* CaMg₂Ag (Cmcm): r2SCAN D_calc 3.31 g/cm^3, energy relative to the most stable decomposition products -7 meV/atom, cohesion energy 2.31 eV/atom, Fermi-level density of states 0.50 per eV per atom
* NaCaYF₆ (P3): r2SCAN D_calc 4.05 g/cm^3, energy relative to the most stable decomposition products -6 meV/atom, cohesion energy 5.49 eV/atom
* CaSiN2 (Pbca): r2SCAN D_calc 3.31 g/cm^3, cohesion energy 5.52 eV/atom
* Sr2ICl3 (Pn-3m): r2SCAN+rVV10 D_calc 3.53 g/cm^3, energy relative to the most stable decomposition products 131 meV/atom, cohesion energy 4.12 eV/atom
* RbLi₆Te (P4/mmm): PBEsol D_calc 1.82 g/cm^3, Fermi-level density of states 0.46 per eV per atom
* K₃BiO₄ (P2/c): r2SCAN D_calc 4.69 g/cm^3, energy relative to the most stable decomposition products -44 meV/atom, cohesion energy 3.46 eV/atom
* Zr₂PCl₂ (R3̄m): optB86b-vdW D_calc 4.43 g/cm^3, energy relative to the most stable decomposition products 16 meV/atom, Fermi-level density of states 0.28 per eV per atom
* LaAgSb₂ (P4/nmm): PBEsol D_calc 7.98 g/cm^3, Fermi-level density of states 0.28 per eV per atom
* FeSi-type TcSi: r2SCAN D_calc 7.84 g/cm^3, energy relative to the most stable decomposition products -17 meV/atom, cohesion energy 5.99 eV/atom, Fermi-level density of states 0.68 per eV per atom [measured: density = 7.848 g/cm³ (X-ray)]
* TiOsO₃Cl₂ (Pmmm), spin-paired calculation: r2SCAN D_calc 5.12 g/cm^3, cohesion energy 4.94 eV/atom, Fermi-level density of states 0.218 per eV per atom
* MgSb2Te4 (R-3m): r2SCAN D_calc 5.72 g/cm^3, energy relative to the most stable decomposition products 22 meV/atom, cohesion energy 2.64 eV/atom
* PtGeSe (Pca2₁): r2SCAN+rVV10 D_calc 10.45 g/cm^3, cohesion energy 4.92 eV/atom [measured: density = 10.52 g/cm³ (orthorhombic, X-ray density)]
* CsZnSb (P6₃/mmc): r2SCAN+rVV10 D_calc 4.97 g/cm^3, cohesion energy 2.26 eV/atom
* Mg₃V₂B₂O₄ (R3̄m): r2SCAN D_calc 4.44 g/cm^3, energy relative to the most stable decomposition products 164 meV/atom, cohesion energy 5.63 eV/atom, Fermi-level density of states 0.22 per eV per atom
* NaTl₂Sn (I4/mmm): r2SCAN D_calc 8.28 g/cm^3, cohesion energy 2.22 eV/atom, Fermi-level density of states 0.395 per eV per atom
* Ra₃Pd₂PtHg₃ (P6̄2m): r2SCAN D_calc 10.92 g/cm^3, energy relative to the most stable decomposition products 62 meV/atom, cohesion energy 2.71 eV/atom, Fermi-level density of states 0.34 per eV per atom
* Li₂BaTiTe₄ (I4̄2m): r2SCAN D_calc 4.45 g/cm^3, energy relative to the most stable decomposition products 73 meV/atom, cohesion energy 3.58 eV/atom
* Pt₄Zn₅Ge₃ (P4̄3m): r2SCAN D_calc 10.64 g/cm^3, energy relative to the most stable decomposition products 49 meV/atom, cohesion energy 3.86 eV/atom, Fermi-level density of states 0.39 per eV per atom
* NaLaSn₂Se₄ (Fmm2): r2SCAN D_calc 5.32 g/cm^3, energy relative to the most stable decomposition products 22 meV/atom, cohesion energy 3.92 eV/atom
* LiZnGa (P63/mmc): r2SCAN D_calc 5.06 g/cm^3, energy relative to the most stable decomposition products 29 meV/atom, cohesion energy 2.20 eV/atom, Fermi-level density of states 0.23 per eV per atom
* PbLa₂Mo₄O₁₆ (C2): r2SCAN D_calc 5.41 g/cm^3, energy relative to the most stable decomposition products 7 meV/atom, cohesion energy 5.95 eV/atom
* K₂SiOTe₂ (P2₁): r2SCAN D_calc 3.26 g/cm^3, energy relative to the most stable decomposition products 35 meV/atom, cohesion energy 3.76 eV/atom
* Cu₄TiTe₄ (I4̄2m): r2SCAN D_calc 6.31 g/cm^3, energy relative to the most stable decomposition products 0 meV/atom, cohesion energy 3.61 eV/atom
* YGeBi (Cmcm): r2SCAN+rVV10 D_calc 8.11 g/cm^3, cohesion energy 4.33 eV/atom, Fermi-level density of states 0.312 per eV per atom
* PbLa₂Se₄ (I4̄2d): r2SCAN+rVV10 D_calc 7.04 g/cm^3, energy relative to the most stable decomposition products 9 meV/atom, cohesion energy 5.06 eV/atom
* CsRuHgAs (P4/nmm): r2SCAN D_calc 7.40 g/cm^3, cohesion energy 3.00 eV/atom, Fermi-level density of states 0.584 per eV per atom
* Pb2Sm2O7 (Fd-3m): r2SCAN D_calc 8.73 g/cm^3, energy relative to the most stable decomposition products -89 meV/atom
* SrPd₄B (Pnma): r2SCAN D_calc 8.68 g/cm^3, energy relative to the most stable decomposition products -57 meV/atom, cohesion energy 4.62 eV/atom, Fermi-level density of states 0.27 per eV per atom
* NaZnVO4 (I-4): r2SCAN D_calc 3.17 g/cm^3, energy relative to the most stable decomposition products 19 meV/atom, cohesion energy 4.89 eV/atom
* HgNb₂O₆ (C2/m): r2SCAN D_calc 6.52 g/cm^3, energy relative to the most stable decomposition products 8 meV/atom, cohesion energy 5.72 eV/atom
* Li5GaSn2 (I-42d): r2SCAN D_calc 4.01 g/cm^3, cohesion energy 2.55 eV/atom, Fermi-level density of states 0.054 per eV per atom
* MgPt₇ (Fm3̄m): r2SCAN D_calc 18.96 g/cm^3, energy relative to the most stable decomposition products -18 meV/atom, cohesion energy 5.53 eV/atom, Fermi-level density of states 1.14 per eV per atom